Simulation summary

Within SevenNet-l3i5 (machine-learned potential), Pb2AlTaO6 in Fm-3m is found to have an incompressibility of 177 GPa.
Within HSE06, La2Rh4NiPtB2 in I4/mmm is found to have an incompressibility of 177 GPa.
Within PBEsol, W2IrRh in P4/mmm is found to have an incompressibility of 342 GPa.
Within r2SCAN, Hf2Ti2CN3 in Pmmm is found to have an incompressibility of 278 GPa.
Within MACE-MPA-0 (machine-learned potential), Sr3Lu4O9 in R3 is found to have an incompressibility of 118 GPa.
Al2HfO5 in C2/c was studied in PBEsol, where its incompressibility equals 207 GPa.
B2Al4Sb5As in P3m1 was studied in PBEsol, where its incompressibility equals 64 GPa.
ordered In0.25Ga0.25Al0.5P in Amm2 was studied in PBEsol, where its incompressibility equals 80 GPa.
Within PBEsol, Ti3Rh in Cmcm is found to have an incompressibility of 157 GPa.
Within PET-OMAD-S (machine-learned potential), NbWTi2C4 in R3m is found to have an incompressibility of 275 GPa.
Within r2SCAN, SnPb3 in R3m is found to have an incompressibility of 32 GPa.
Within HSE12, Pt2CoAl in P4/mmm is found to have an incompressibility of 205 GPa.